{"formula": "IrSi (iridium monosilicide)", "sg": "No. 62", "case": "Pt substitutional on Si (PtSi)", "xc": "r2SCAN", "remark": "not checked against measurements", "dissolution energy of Pt with elemental bulk Pt and Si as reference states [eV]": 3.00}
{"formula": "Rh interstitial in a-GeO2", "case": "q = +2 e, Fermi level in mid-gap, arithmetic mean over the global-minimum sites of the cells", "xc": "r2SCAN+rVV10 on r2SCAN geometries", "remark": "not checked against measurements; a learned potential made the glass", "dissolution energy relative to bulk Rh [eV]": 2.29, "solution energy relative to a free Rh atom [eV]": -3.50}
{"formula": "NbC (niobium(IV) carbide)", "sg": "No. 225", "case": "Ti substitutional on Nb (TiNb)", "xc": "optB86b-vdW on r2SCAN geometries", "remark": "not checked against measurements", "dissolution energy of Ti with elemental bulk Ti and Nb as reference states [eV]": -0.86}
{"formula": "interstitial Fe atom in organosilicate glass (SiCOH) with CH3:Si = 1:1", "case": "q = +2 e, Fermi level in mid-gap, arithmetic mean over the global-minimum sites of the cells", "xc": "HSE06 on r2SCAN geometries", "remark": "not checked against measurements; the glass is a bond-switching model", "solution energy relative to a free Fe atom [eV]": -0.27}
{"formula": "WN (tungsten mononitride)", "sg": "No. 221", "case": "Ga substitutional on W (GaW), rich limits from the elemental reference phases or the onset of spontaneous vacancy formation, neglecting secondary compound phases", "xc": "RPBE on r2SCAN geometries", "remark": "not checked against measurements", "defect formation energy of dissolved Ga, W-rich chemical potentials, bulk Ga reference [eV]": 2.71, "defect formation energy of dissolved Ga, N-rich chemical potentials, bulk Ga reference [eV]": 2.23}
{"formula": "interstitial Ag impurity in hydrogenated silicon carbonitride dielectric (amorphous SiCN:H, [H] = 39 at.%)", "case": "q = -1 e, Fermi level in mid-gap, arithmetic mean over the global-minimum sites of the cells", "xc": "PBEsol on r2SCAN geometries", "remark": "not checked against measurements; the glass is a bond-switching model", "dissolution energy relative to bulk Ag [eV]": 2.01, "solution energy relative to a free Ag atom [eV]": -1.08}
{"formula": "TaB2 (tantalum diboride)", "sg": "No. 191", "case": "F bound to the Ta vacancy, F in 1-fold B coordination, displaced host B, vacancy-formation cost included, F sourced from HF → H2 release, removed Ta to elemental Ta", "xc": "RPBE on rescaled r2SCAN geometries", "remark": "not checked against measurements; the real crystal is probably full of vacancies, unlike this ideal one", "solution energy without ZPE correction [eV]": 2.94, "solution energy including r2SCAN zero-point energy [eV]": 2.93}
{"formula": "an extra Hf atom in amorphous ZrB2", "case": "relaxed from the largest voids, mean over sites", "xc": "RPBE on r2SCAN geometries", "remark": "not checked against measurements; a learned potential made the glass; the glass settled further at some sites", "dissolution energy relative to bulk Hf [eV]": 0.10}
{"formula": "TiB2 (titanium diboride)", "sg": "No. 191", "case": "F at an interstitial site (F_i), most stable position, F coordination: 1 B + 3 Ti, F source: F2(g)", "xc": "r2SCAN+rVV10 on rescaled r2SCAN geometries", "remark": "not checked against measurements", "solution energy without ZPE correction [eV]": 3.63, "solution energy including r2SCAN zero-point energy [eV]": 3.70}
{"formula": "AuAl2 (gold dialuminide)", "sg": "No. 225", "case": "Cu substitutional on Au (CuAu)", "xc": "r2SCAN", "remark": "not checked against measurements", "dissolution energy of Cu with elemental bulk Cu and Au as reference states [eV]": 0.91}
{"formula": "TaN", "sg": "P-62m", "case": "Ni on Ta's site, the lowest of the inequivalent sites, rich limits set by the pure elements or spontaneous vacancies, ignoring other compounds", "xc": "optB86b-vdW on r2SCAN geometries", "remark": "not checked against measurements; may not be converged with the cell's size", "defect formation energy of dissolved Ni, Ta-rich chemical potentials, bulk Ni reference [eV]": 3.46, "defect formation energy of dissolved Ni, N-rich chemical potentials, bulk Ni reference [eV]": 0.77}
{"formula": "ZrN (zirconium(III) nitride)", "sg": "No. 225", "case": "S bound to the N vacancy, sulfur absorbed from gaseous S2 at a site bordered by 6 Zr, counting the cost of creating the vacancy by moving one N to its elemental phase", "xc": "r2SCAN+rVV10 on rescaled r2SCAN geometries", "remark": "not checked against measurements", "solution energy without ZPE correction [eV]": 1.95, "solution energy including r2SCAN zero-point energy [eV]": 2.01}
{"formula": "Pd2Si", "sg": "P-62m", "case": "Ni on Si's site, the lowest of the inequivalent sites, rich limits set by the pure elements or spontaneous vacancies, ignoring other compounds", "xc": "RPBE on r2SCAN geometries", "remark": "not checked against measurements", "defect formation energy of dissolved Ni, Pd-rich chemical potentials, bulk Ni reference [eV]": -0.10, "defect formation energy of dissolved Ni, Si-rich chemical potentials, bulk Ni reference [eV]": 1.88}
{"formula": "Be interstitial in a-Ti38B25N37", "case": "seeded in the largest open-volume sites and relaxed, site-averaged", "xc": "PBEsol on r2SCAN geometries", "remark": "not checked against measurements; a learned potential made the glass", "dissolution energy relative to bulk Be [eV]": -0.49}
{"formula": "Nb2N (niobium subnitride)", "sg": "No. 162", "case": "C bound to the N vacancy, the lowest of the inequivalent N sites, C coordinated by 6 Nb, vacancy formation included, C referenced to diamond, removed N to the pure element", "xc": "r2SCAN", "remark": "not checked against measurements", "solution energy without ZPE correction [eV]": 1.08}
{"formula": "MoP (molybdenum monophosphide)", "sg": "No. 187", "case": "Ca substitutional on Mo (CaMo), rich limits from the elemental reference phases or the onset of spontaneous vacancy formation, neglecting secondary compound phases", "xc": "RPBE on r2SCAN geometries", "remark": "not checked against measurements", "defect formation energy of dissolved Ca, Mo-rich chemical potentials, bulk Ca reference [eV]": 1.69, "defect formation energy of dissolved Ca, P-rich chemical potentials, bulk Ca reference [eV]": 0.43}
{"formula": "NiSi2 (nickel disilicide)", "sg": "No. 225", "case": "Mo substitutional on Ni (MoNi), rich limits from the elemental reference phases or the onset of spontaneous vacancy formation, neglecting secondary compound phases", "xc": "r2SCAN", "remark": "not checked against measurements", "defect formation energy of dissolved Mo, Ni-rich chemical potentials, bulk Mo reference [eV]": 0.86, "defect formation energy of dissolved Mo, Si-rich chemical potentials, bulk Mo reference [eV]": 0.52}
{"formula": "In interstitial in a-Ru50Ti50", "case": "seeded in the largest open-volume sites and relaxed, site-averaged", "xc": "PBEsol on r2SCAN geometries", "remark": "not checked against measurements; a learned potential made the glass", "dissolution energy relative to bulk In [eV]": 0.09}
{"formula": "W2C", "sg": "P-31m", "case": "V on W's site, rich limits set by the pure elements or spontaneous vacancies, ignoring other compounds", "xc": "PBEsol on r2SCAN geometries", "remark": "not checked against measurements", "defect formation energy of dissolved V, W-rich chemical potentials, bulk V reference [eV]": -1.02, "defect formation energy of dissolved V, C-rich chemical potentials, bulk V reference [eV]": -1.12}
{"formula": "TiC (titanium(IV) carbide)", "sg": "No. 225", "case": "Sn at an interstitial site (Sn_i)", "xc": "RPBE on r2SCAN geometries", "remark": "not checked against measurements; it pushes an atom of C off its site", "dissolution energy of Sn, referenced to bulk Sn [eV]": 9.03}
{"formula": "HfC (hafnium(IV) carbide)", "sg": "No. 225", "case": "Y substitutional on Hf (YHf)", "xc": "optB86b-vdW on r2SCAN geometries", "remark": "not checked against measurements", "dissolution energy of Y with elemental bulk Y and Hf as reference states [eV]": 2.00}
{"formula": "Ti2CN", "sg": "No. 141", "case": "Re at an interstitial site (Re_i), atomically ordered alloy", "xc": "optB86b-vdW on r2SCAN geometries", "remark": "not checked against measurements", "dissolution energy of Re, referenced to bulk Re [eV]": 9.92}
{"formula": "interstitial Sn in a-Si:H with 10 at.% H", "case": "charge state 0, averaged over the lowest-energy site in each cell", "xc": "DD-PBE0 on r2SCAN geometries", "remark": "not checked against measurements; a learned potential made the glass; the glass settled further in some cells", "solution energy relative to a free Sn atom [eV]": -2.69}
{"formula": "an extra Be atom in amorphous Ta40W35Si25", "case": "relaxed from the largest voids, mean over sites", "xc": "RPBE on r2SCAN geometries", "remark": "not checked against measurements; a learned potential made the glass; the glass settled further at some sites", "dissolution energy relative to bulk Be [eV]": -0.10}